Simulation summary

1. Ta2CrFe (Fm-3m), +1% biaxial strain in the (001) plane: PET-OMat-S (machine-learned potential) E_strain 3.801 meV per atom, ⟨σ∥⟩ (tension positive) 4.146 GPa
2. monoclinic Sn3Ca2O8 (C2/m, #12), +2% strain along the [010] axis, no transverse cell relaxation: optB88-vdW E_strain 3.546 meV per atom, uniaxial stress σ (positive in tension) 3.895 GPa
3. MgTl2SiTe4 (I-42m), +3% uniaxial strain along [100], other dimensions held: PBEsol E_strain 2.971 meV per atom, uniaxial stress σ (positive in tension) 1.007 GPa
4. NbPtGa (F-43m), -1% uniaxial strain along [001]: PBEsol E_strain 0.847 meV per atom, uniaxial stress σ (positive in tension) -1.388 GPa
5. orthorhombic AgCuFr2O4 (Amm2, #38), uniaxial strain ε = +1% along [100]: r2SCAN E_strain 0.963 meV per atom, uniaxial stress σ (positive in tension) 1.258 GPa
6. tetragonal MgS (P42/mnm, #136), (110) in-plane biaxial strain of +1%: PBEsol E_strain 1.318 meV per atom, ⟨σ∥⟩ (tension positive) 0.901 GPa
7. MgSiO3 post-perovskite (Cmcm), +2% uniaxial strain along [010]: SCAN+rVV10 E_strain 3.926 meV per atom, uniaxial stress σ (positive in tension) 8.259 GPa
8. trigonal ordered CsYS1.5Te0.5 (P3m1, #156), (0001) in-plane biaxial strain of -3%: SCAN E_strain 16.79 meV per atom, ⟨σ∥⟩ (tension positive) -2.824 GPa